DFT results

Crystal & Space group & Functional & Result \\
\hline
Mg$_6$CdS$_7$ & R$\bar{3}$m & PBE & hole mass (harmonic mean over directions) 1.104 m_e \\
Rb$_2$HgF$_4$ & I4/mmm & LAK & calculated smallest direct gap 3.905 eV \\